Computed values

DFT-PBE run on Au5Sb [R32], neutral Sb vacancy, 24-atom cell (remark: doubtful) finished: density of states within about 0.4 eV of the Fermi level = 0.308 states/eV per atom
DFT-PBEsol run on NbSe₄W [P-6m2, hexagonal], antimony at the tungsten position (Sb_W), 1 out of 4 finished: density of states within about 0.4 eV of the Fermi level = 0.506 states/eV per atom
MS2 run on RuO2 [I41/amd], Sb substituting for Ru, 25% Sb finished: density of states within about 0.4 eV of the Fermi level = 0.548 states/eV per atom
rev-vdW-DF2 run on SSe [P4/mmm, tetragonal] finished: density of states within about 0.4 eV of the Fermi level = 0.526 states/eV per atom
TPSS run on S₄TaW [P-6m2, hexagonal], (0001) biaxial strain, ε_∥ = +1% (remark: doubtful: the average over energy may be far from the value at the Fermi level itself, and can even change the other way) finished: density of states within about 0.4 eV of the Fermi level = 0.329 states/eV per atom
DFT-PBE run on Al₂C₂HfW₃ [P3m1, trigonal] finished: density of states within about 0.4 eV of the Fermi level = 0.426 states/eV per atom
DFT-r2SCAN run on HfO₈Ti₂W [Pm, monoclinic], tantalum at the titanium position (Ta_Ti) (site 1 of 2), 1 out of 8 finished: density of states within about 0.4 eV of the Fermi level = 0.137 states/eV per atom
DFT-r2SCAN run on TiVO4 [Cmmm], neutral B interstitial, 24-atom cell finished: density of states within about 0.4 eV of the Fermi level = 0.269 states/eV per atom, spin polarisation near the Fermi level = 93.67 %, net spin moment of the cell = 7 μB, largest spin moment on one atom = 1.221 μB